DFT results

* beta-Si3N4, C(N)–H(i), charge 0, Cs symmetry, local vibrational mode: the highest of 2, mainly a stretch of C-H: r2SCAN anharmonic fundamental wavenumber without mode coupling 2806 cm-1, first overtone ν_02 (anharmonic) 5488 cm-1, anharmonically corrected fundamental band position after H-to-D exchange 2079 cm-1, anharmonic isotopic frequency ratio ν_H/ν_D 1.350, (ν_anh − ν_harm)/ν_harm -4.2 %
* hydroxyl-terminated α-Al2O3(0001), 15.3 bridging OH per nm², reaction O-AlEt2* + H2O → O-AlEt(OH)* + C2H6 (co-reactant's ligand exchange; following O-H* + AlEt3 → O-AlEt2* + C2H6; the grafted Al is bonded to one O and one OH of the surface), 1.37 nm² surface cell: transition-state theory on r2SCAN+rVV10 (remark: this method missed its lab check on barriers) common logarithm of the barrier-crossing frequency per free site, in s⁻¹, from the gas at 1 Torr and 100 °C 3.2, common logarithm of the barrier-crossing frequency per free site, in s⁻¹, from the gas at 1 Torr and 200 °C 3.0, common logarithm of the barrier-crossing frequency per free site, in s⁻¹, from the gas at 1 Torr and 300 °C 2.8, common logarithm of the barrier-crossing frequency per free site, in s⁻¹, from the gas at 1 Torr and 400 °C 2.7, log10 of the surface reaction rate constant in s⁻¹, starting from the adsorbed state, at 100 °C 5.0, log10 of the surface reaction rate constant in s⁻¹, starting from the adsorbed state, at 200 °C 6.5
* a-TiO2 with a surface OH coverage of 4.1 per nm², H2O adsorbed on a full inhibitor layer of acetylacetone (enol) (bound by Hacac + OH* → C5H7O2* + H2O; 2.0 per nm²), 1.46 nm² supercell: ωB97M-V//r2SCAN+rVV10 (remark: r2SCAN+rVV10 missed its lab check on layers' densities and losses; one patch of a glass that a learned potential made) E_ads of the molecule (negative = bound) -0.62 eV
* molybdenum cluster (2 atoms) on SiO2 (α-cristobalite, (101) surface, 4.9 NH2 per nm²), no reaction with the surface: rev-vdW-DF2 (remark: the same calculation in r2SCAN+rVV10 missed its lab check; may include a change of the surface itself; the surface is metastable, as it has a lower form) energy of the heaped or upright form less the flat-lying form -0.03 eV
* 2×1-reconstructed Si(001) with rebonded SB steps, otherwise H-terminated, reaction BH3(g) → BH2* + H* (dissociative adsorption) at the two atoms of the upper terrace's last dimer (bare Si and bare Si), 4.73 nm² surface cell: RPBE//r2SCAN+rVV10 (remark: r2SCAN+rVV10 missed its lab check on barriers) activation energy from the adsorbed state 0.07 eV, transition-state energy relative to the separated reactants -1.73 eV, reverse barrier 0.04 eV
* isolated Cu adatom on W(110) with a 0.5 ML (2×1) overlayer of O occupying threefold hollow sites: rev-vdW-DF2 (remark: the same calculation in r2SCAN+rVV10 missed its lab check on barriers) E_a for hopping along the fast-diffusion direction 0.337 eV, ΔE_hop, second easiest direction 1.628 eV
* bond scission of adsorbed CH2CC(O)CHCCC that gives CHCC(O)CHCCC* and H* on iridium (211): RPBE//rev-vdW-DF2 (remark: not checked against measurements) Δ_rE for separately adsorbed species -0.41 eV
* bare Ru(0001) surface, Mo(C6H6)2 adsorbed, 1.01 nm² supercell: optB88-vdW//r2SCAN+rVV10 (remark: not checked against measurements; a structure isn't fully relaxed; crowded by its periodic images; the adsorbed molecule has a nearly broken bond) E_ads of the molecule (negative = bound) -3.81 eV
* extra In atom in organosilicate glass (SiCOH) with one methyl group to each Si, in the 0 charge state, mean over the most stable site of each cell: HSE06 on r2SCAN geometries (remark: not checked against measurements; the glass is a bond-switching model) E_sol (ref. free In atom) 0.06 eV
* bare (001) surface of monoclinic HfO2, etch step SOCl2(g) → Cl (on 2 Hf) + SOCl (on 2 Hf and 1 O) (SOCl2 breaking its S-Cl bond), 1.06 nm² surface cell: r2SCAN+rVV10 (remark: the surface is metastable, as it has a lower form) zero-point energy change upon adsorption prior to reaction 0.04 eV, zero-point vibrational energy correction to the reaction energy, separated reactants to product 0.07 eV
* pristine bixbyite In2O3(111) surface, reaction InCl3(THF)* + 3 H* (on O) → In vacancy holding 3 H + InCl3(THF)(g) at a top In atom (originally bonded to 5 O), 1.78 nm² surface cell: RPBE//r2SCAN+rVV10 (remark: not checked against measurements; a state may be metastable; the last uptake includes an O atom's return to its site) desorption energy of the volatile etch product 0.96 eV
* half-Heusler MgNiSb [F-43m]: RPBE (remark: not checked against measurements) product of bulk resistivity and electron mean free path, ρ₀λ, for constant mean free path 10.8 ×10⁻¹⁶ Ω m²
* reaction SiN(CH3)2* → N(CH3)2* + Si* on Si-terminated MnP-type RhSi(011) (axes b < a < c): rev-vdW-DF2 (remark: not checked against measurements) Δ_rE for separately adsorbed species -0.07 eV
* bare RuAl(110), Si atom (bonded to 3 C and Cl) of intact adsorbed SiMe3Cl, coverage 1.00 per nm²: r2SCAN on r2SCAN+rVV10 geometries (remark: at best metastable, as a reacted form is lower) Bader charge on Si in the ground state 2.79 e
* aqueous cleavage of the Si-O bond of Si(OSi(OH)3)F2-OSi(OH)3 (a cluster model of SiO2) by HF with H3O⁺, microsolvated by 3 additional H2O, c(preassociated etchant) = 1 mol/L, associative path: ωB97M-V/SMD//B3LYP-D4 (remark: this method missed its lab check; in ωB97M-V/SMD it lies below a neighboring minimum, so is no barrier from that side) G_rel of the 2nd TS (H transfer, 25 °C, reference: reactants at infinite separation) 33.4 kJ/mol, G_rel of the 3rd TS (Si-O bond-breaking step, T = 25 °C, zero at isolated reactants) 34.7 kJ/mol
* interstitial H in a-InGaZnO4 cooled at a rate of 3 K ps⁻¹, mean over samples: HSE06 (relaxed in HSE06) + transition-state theory with r2SCAN prefactors (remark: a learned potential made the glass; the activation energy is too high, to judge by measurements) activation energy of diffusion for the defect in the +1 charge state, 100–400 °C 1.23 eV